Simulation summary

When the Ti-Nb-Pt compound TiNbPt₆ (P4/mmm) is calculated with r²SCAN, the ρ_calc is 17.69 g/cm^3, the average nearest-neighbor distance is 2.784 angstrom, the lattice parameter a is 3.947 angstrom, the lattice parameter c is 7.903 angstrom and the average nearest-neighbor distance at the 12-coordinate Pt site is 2.792 angstrom. We ran HSE on ordered MgSe₀.₆Te₀.₄ (Imm2) and found that its theoretical minimum direct energy gap is 2.741 eV. We ran PET-OMat-S (machine-learned potential) on the Y-V-Ir compound Y₂VIr₃ (R3̄m) and found that its V/N is 18.0 Å³ per atom. We ran OFR2 on Mg2ScAl3O8 (R-3m) and found that its V/N is 10.1 Å³ per atom. When mercury oxide (HgO) (R3m) (on the lattice of CdO) is calculated with r²SCAN, the theoretical band gap Eg is 0.00 eV. In experiments on unstrained HgO (Pnma), the band gap is 2.15 eV (300 K). When the Y-Pd-Zn-Ga compound YPd₂ZnGa₂ (P3̄m1) is calculated with r²SCAN+SOC, the E_f is -0.72 eV per atom. When CdGe₄Te₅ (I4/mmm) is calculated with revTPSS (remark: doubtful: it includes the strain energy of another functional's geometry), the E_f is -0.13 eV per atom. When KInCl3 (R3) is calculated with HSEsol, the theoretical band gap Eg is 2.95 eV. When the Sc-Zr-Co-Zn compound ScZrCoZn (P4mm) is calculated with r²SCAN, the DOS within ~0.4 eV of EF is 0.628 states/eV per atom and the spin polarization near the Fermi level is 10.83 %. We ran vdW-DF-C09 on the lithium strontium copper antimonide LiSr₂CuSb₂ (P6̄m2) (remark: doubtful: it includes the strain energy of another functional's geometry) and found that its E_f is -0.85 eV per atom. We ran r²SCAN+D4 on GaAl3Sb3As (Pmm2) and found that its E_f is -0.29 eV per atom. We ran HSE on RbMgAsBr3Cl3 (P1) and found that its average distance d_avg from Br to the 2 nearest atoms is 2.665 angstrom. We ran PET-MAD-S 1.6 (machine-learned potential) on the Pt-Cu-Al compound Pt₂CuAl (Pmmm) and found that its Debye characteristic temperature from elastic data is 322.8 K. When the Ti-Zr-Zn compound Ti₂ZrZn₃ (P4/mmm) (on the lattice of Ti2NbZn3) is calculated with GGA-PBEsol, the out-of-plane (c-axis) ρλ product is 16.51 10⁻¹⁶ Ω m². When CdSiPBi (I212121) (-1.2% uniaxial strain along [010]) is calculated with PET-OMat-S (machine-learned potential), the elastic strain energy is 0.537 meV/atom and the σ (uniaxial, tension positive) is -0.503 GPa. When the francium potassium bromide FrK₃Br₄ (Cmmm) is calculated with HISS+SOC, the bulk modulus B is 14 GPa. When Al₆NP₅ (P3m1) is calculated with GGA-PBEsol (remark: doubtful), the static dielectric constant ε0 is 13.7. When zinc-blende InP (F-43m) (-2.25% biaxial strain in the (110) plane) is calculated with GGA-PBEsol, the theoretical minimum direct energy gap is 0.579 eV. Experiment gives unstrained InP (cubic (-43m), F-43m) a band gap of 1.35 eV. When Hg3ZnSe2Te2 (R3m) is calculated with HSE, the E_f is -0.37 eV per atom. When FI₃Na₂V (Immm) is calculated with PET-OMat-S (machine-learned potential), the V/N is 29.8 Å³ per atom. We ran HSE on CHf₃N₃Ti (P4/mmm) and found that its theoretical band gap Eg is 0.00 eV. We ran HSE on CuHgNaS₄Sn (I4̄) and found that its theoretical band gap Eg is 1.31 eV. When the Ti-Zn-Al compound Ti₃Zn₂Al (P4/mmm) is calculated with GGA-PBEsol, the resistivity–mean free path product in the basal plane is 7.948 10⁻¹⁶ Ω m², the out-of-plane (c-axis) ρλ product is 20.91 10⁻¹⁶ Ω m², the Poisson's ratio (Hill) is 0.300, the polycrystalline longitudinal sound velocity is 5.962 km/s, the isotropic aggregate VS is 3.186 km/s and the Debye characteristic temperature from elastic data is 428.5 K. When the tin cadmium sulfide SnCdS₂ (C2) is calculated with HSE (remark: doubtful: it includes the strain energy of another functional's geometry), the E_f is -0.49 eV per atom. When BGaN₂ (P4̄m2) is calculated with HSE (remark: doubtful: the cell and its end members may not have kept one structure), the enthalpy of mixing ΔH_mix from the F4̄3m end members BN and GaN is 364.1 meV/atom. We ran MS2 on the Ca-Li-Sc-In compound CaLiScIn (F4̄3m) (remark: doubtful: it includes the strain energy of another functional's geometry) and found that its E_f is -0.25 eV per atom. We ran HSE06+BSE on AsBN₄Si (R3) and found that its binding energy Eb of the lowest-energy direct exciton is 0.969 eV, its energy of the lowest optically active exciton is 4.726 eV and its n(589 nm) with excitonic effects is 2.072. We ran WC on the Co-Ag-Sn compound CoAg₄Sn (C2/m) and found that its DOS within ~0.2 eV of EF is 0.709 states/eV per atom, its spin polarization near the Fermi level is -52.59 % and its highest spin magnetic moment among all atomic sites is 1.673 μB. When Ag₂AsS₃ (Imm2) is calculated with GGA-PBEsol, the lattice parameter a is 4.399 angstrom, the b lattice parameter is 11.43 angstrom, the lattice parameter c is 5.133 angstrom, the ρ_calc is 4.976 g/cm^3 and the average nearest-neighbor distance is 2.343 angstrom. When the Zr-Ti-Ru compound ZrTi₂Ru (P4/mmm) is calculated with TM, the DOS within ~0.2 eV of EF is 0.990 states/eV per atom and the ⟨vF⟩ is 3.144 10⁵ m/s. We ran r²SCAN on zinc-blende beryllia (remark: without LO-TO splitting) and found that its highest optical phonon frequency at Γ is 726 cm^-1. In experiments on BeO (bromellite, P63mc), the highest zone-centre phonon is 1097 cm⁻¹ (Raman). When cristobalite-type NOP (I2₁2₁2₁) (-1% biaxial strain in the (010) plane) is calculated with HSEsol, the theoretical band gap Eg is 6.60 eV.